Simulation summary

a test of r2SCAN's magnetic order (no splitting calculated) run on KIrF5 (C2/c) finished: HSE06 mean altermagnetic band splitting = 0.000 eV
a test of r2SCAN's magnetic order (no splitting calculated) run on monoclinic Cr2CuKSe4 (C2) finished: HSE06 mean altermagnetic band splitting = 0.000 eV
a study of an altermagnet's splitting in HSE06 (with r2SCAN+U's k-mesh correction) run on CrOF (Pmn21) finished: HSE06 mean altermagnetic band splitting = 0.032 eV
a test of r2SCAN's magnetic order (no splitting calculated) run on RhO2 (P42/mnm) finished: HSE06 mean altermagnetic band splitting = 0.000 eV
a study of an altermagnet's splitting in HSE06 (with r2SCAN+U's k-mesh correction) run on tetragonal NiTeO4 (I4_1md) (remark: from a coarse k-mesh) finished: HSE06 mean altermagnetic band splitting = 0.123 eV
a study of an altermagnet's splitting in HSE06 (with r2SCAN's k-mesh correction) run on monoclinic CuFe2Sn2O10H4 (P2_1/c) (remark: from a coarse k-mesh) finished: HSE06 mean altermagnetic band splitting = 0.027 eV
a study of an altermagnet's splitting in HSE06 (with r2SCAN+U's k-mesh correction) run on tetragonal PdNiF4 (I4_1md) (remark: from a coarse k-mesh) finished: HSE06 mean altermagnetic band splitting = 0.043 eV
a test of r2SCAN+U's magnetic order (no splitting calculated) run on inverse trirutile MoCr2O6 finished: HSE06 mean altermagnetic band splitting = 0.000 eV
a study of an altermagnet's splitting in HSE06 (with r2SCAN+rVV10's k-mesh correction) run on monoclinic VFe2NaS4 (Cm) finished: HSE06 mean altermagnetic band splitting = 0.166 eV
a test of r2SCAN's magnetic order (no splitting calculated) run on tetragonal RhLi4O4 (P4_2/mnm) finished: HSE06 mean altermagnetic band splitting = 0.000 eV
a test of r2SCAN's magnetic order (no splitting calculated) run on monoclinic AgO finished: HSE06 mean altermagnetic band splitting = 0.000 eV
a study of an altermagnet's splitting in HSE06 (with r2SCAN+U's k-mesh correction) run on tetragonal Mo2ClF5 (I4_1md) finished: HSE06 mean altermagnetic band splitting = 0.055 eV
a test of r2SCAN+U's magnetic order (no splitting calculated) run on tetragonal Fe2Mn3O2F8 (P4_2/mnm) finished: HSE06 mean altermagnetic band splitting = 0.000 eV
a study of an altermagnet's splitting in HSE06 (with r2SCAN+U's k-mesh correction) run on monoclinic PdFeF6 (C2/c) finished: HSE06 mean altermagnetic band splitting = 0.115 eV
a test of r2SCAN+U's magnetic order (no splitting calculated) run on monoclinic TiCrO3 (Cc) finished: HSE06 mean altermagnetic band splitting = 0.000 eV
a test of r2SCAN+U's magnetic order (no splitting calculated) run on orthorhombic Fe2O5As (Pnnm) finished: HSE06 mean altermagnetic band splitting = 0.000 eV
a study of an altermagnet's splitting in HSE06 (with r2SCAN's k-mesh correction) run on monoclinic RuCrBaH6 (Cc) finished: HSE06 mean altermagnetic band splitting = 0.126 eV
a study of an altermagnet's splitting in HSE06 (with r2SCAN's k-mesh correction) run on orthorhombic VCo2LiS4 (Fmm2) finished: HSE06 mean altermagnetic band splitting = 0.053 eV
a test of r2SCAN+U's magnetic order (no splitting calculated) run on orthorhombic FeMnCsF6 (Imma) finished: HSE06 mean altermagnetic band splitting = 0.000 eV
a study of an altermagnet's splitting in HSE06 (with r2SCAN's k-mesh correction) run on tetragonal FeCu3Sr2Ba2O8 (P-4m2) (remark: from a coarse k-mesh) finished: HSE06 mean altermagnetic band splitting = 0.044 eV
a test of r2SCAN's magnetic order (no splitting calculated) run on KCrO2 (I-42d) finished: HSE06 mean altermagnetic band splitting = 0.000 eV
a study of an altermagnet's splitting in HSE06 (with r2SCAN's k-mesh correction) run on monoclinic NiCu2F6 (P2_1/c) (remark: from a coarse k-mesh) finished: HSE06 mean altermagnetic band splitting = 0.037 eV
a study of an altermagnet's splitting in HSE06 (with r2SCAN+U's k-mesh correction) run on monoclinic CoMnSe2O6 (P2_1/c) (remark: from a coarse k-mesh) finished: HSE06 mean altermagnetic band splitting = 0.035 eV
a study of an altermagnet's splitting in HSE06 (with r2SCAN+U's k-mesh correction) run on FePO4 (C2221) finished: HSE06 mean altermagnetic band splitting = 0.040 eV